| compound | case | method | remark | length of the shortest tungsten–tungsten bond [Å] | longest W–W bond length [Å] | d(W–O_ads) [Å] | d(W–Mo_ads) [Å] |
|---|---|---|---|---|---|---|---|
| clean W(110) surface | surface W atom (bonded to 10 W, and to O and Mo of the adsorbate; 0.1 Å above the adsorbate-free surface's top heavy atom) beside the adsorbed product of the step MoO2Cl2 → MoOCl2* + O*, at a coverage of 0.88/nm² | r²SCAN+rVV10 | the product may have lower forms | 2.73 | 3.16 | 2.10 | 2.50 |